DFT results

With r2SCAN+rVV10, we obtain for trigonal Ca<sub>2</sub>YbTe<sub>3</sub> (space group P-3m1) a formation energy from the elements of -1.89 eV per atom. Calculations on monoclinic Ba<sub>2</sub>CrH<sub>7</sub> (space group C2/c) with r²SCAN yield a formation energy from the elements of -0.49 eV per atom. Calculations on monoclinic Rb<sub>2</sub>HPO<sub>4</sub>·2H<sub>2</sub>O (space group P2<sub>1</sub>/c) with r²SCAN yield a formation energy from the elements of -1.72 eV per atom. Calculations on monoclinic Ba<sub>4</sub>SrPu<sub>3</sub>O<sub>12</sub> (space group C2/m) with r2SCAN+U yield a formation energy from the elements of -3.23 eV per atom. Calculations on monoclinic CsAgPuCl<sub>5</sub> (space group C2/c) with r2SCAN+U yield a formation energy from the elements of -1.95 eV per atom. With r²SCAN, we obtain for cubic NiIrZnGa (space group F-43m) a formation energy from the elements of -0.36 eV per atom. With r2SCAN+rVV10, we obtain for monoclinic LaZnInSe<sub>3</sub> (space group P2<sub>1</sub>/m) a formation energy from the elements of -1.27 eV per atom. With r²SCAN, we obtain for monoclinic Ti<sub>8</sub>GaGe<sub>2</sub> (space group C2/m) a formation energy from the elements of -0.42 eV per atom.